Simulation summary

crystal  symmetry  system  method  remark  ΔE_sub [eV]
triclinic Ba2Ru7O18 (barium ruthenium oxide)  #2  Au_Ru (site 4 of 4), 1/7 substitution  r²SCAN  doubtful  3.90
hexagonal Mg2RhSn intermetallic  #194  Au_Rh, 1/8 substitution  r2SCAN+rVV10  -  0.26
triclinic Y3RhSi3 (yttrium rhodium silicide)  #2  Pt_Rh, 1/4 substitution  SOGGA11  -  -0.27
orthorhombic Sc2InAlN4 (scandium indium aluminum nitride)  #65  Zn_Al, 1/6 substitution  r²SCAN  -  3.61
orthorhombic K2AuP (potassium gold phosphide)  #63  Se_P, 1/8 substitution  r²SCAN  doubtful  -0.20
tetragonal CaScAu4 intermetallic  #123  Pt_Au (next to 5 Au, 4 Ca and 1 Sc), 1/16 substitution  PET-OMat-S (machine-learned potential)  -  0.10
delafossite silver indium oxide  #166  Y_Ag, 1/16 substitution  PBEsol  doubtful  -3.87
hexagonal V2GaC (vanadium gallium carbide)  #194  Au_V, 1/16 substitution  HSE06  doubtful: it includes the strain energy of another functional's geometry  3.95
L12 VCo3  -  Nb_V, 1/8 substitution  PBEsol  -  0.22
tetragonal zinc cyanamide  #122  Hg_Zn, 1/12 substitution  HSE06  -  2.45
antifluorite lithium oxide  -  H_O, 1/16 substitution  LDA  doubtful: it includes the strain energy of another functional's geometry  7.77
monoclinic In3AlAs2Sb2  #8  Si_Sb (site 1 of 4), 1/8 substitution  r2SCAN+D3(BJ)-ATM  doubtful: it includes the strain energy of another functional's geometry  1.19
monoclinic Sr2PdNiAs4 (strontium palladium nickel arsenide)  #6  Pt_Pd, 1/4 substitution  PBEsol  -  -0.06
cubic Y3AlN (yttrium aluminum nitride)  #221  Si_Al, 1/8 substitution  HSE06  -  0.09
trigonal CaPdIn intermetallic  #157  Pt_Pd (next to 3 Ca and 6 In), 1/9 substitution  LDA  doubtful: it includes the strain energy of another functional's geometry  -0.31
Ti4Cu3Al  P4mm  Nb substituting for Ti (site 2 of 4), 1 in 16  r²SCAN  -  0.43
TiAgCuAl9  P4mm  Ga substituting for Al (next to 8 Al, 2 Cu and 2 Ti), 1 in 36  AM05  doubtful: it includes the strain energy of another functional's geometry  0.04
trigonal Mo4S2SeTe5  #156  P_S (site 2 of 2), 1/6 substitution  vdW-DF-C09  doubtful: it includes the strain energy of another functional's geometry  1.37
chalcopyrite silver indium selenide  #122  Hg_In, 1/10 substitution  LAK  doubtful: it includes the strain energy of another functional's geometry  2.56
chalcopyrite copper indium sulfide  -  Br_S, 1/16 substitution  HSE06  doubtful: it includes the strain energy of another functional's geometry  1.46
La3AgSiSe7  P63  As substituting for Se (site 1 of 3), 1 in 28  PBEsol  -  2.24
hexagonal Au2ZnGa2 intermetallic  #194  Cu_Au, 1/12 substitution  r²SCAN  -  0.59
monoclinic ZrSSe  #6  Ta_Zr (next to 4 S and 2 Se), 1/8 substitution  rev-vdW-DF2  doubtful: it includes the strain energy of another functional's geometry  1.99
orthorhombic HfRhAl intermetallic  #62  Zn_Al, 1/8 substitution  HSE06  -  0.79